amorphous SiO2 with 4.1 OH per nm², C atom (in C12H14Hf; bonded to H, 2 C and Hf; one of 8 alike) of the adsorbed product of the step O-H* + O-Hf(MeCp)2(OMe)* → (O)2Hf(MeCp)2* + MeOH (earlier: Hf(MeCp)2Me(OMe) binds at O-H and loses Me as CH4), coverage 0.69 per nm² by HSE06 ΔSCF on r2SCAN+rVV10 geometries (remark: its lab check passed, but had no case like this; one small patch, and a learned potential made the glass; the surface is metastable, as it has a lower form; the product may have lower forms) -> core-level C 1s binding energy (from the vacuum level of the adsorbate-free surface, calibrated to one measured line) 290.26 eV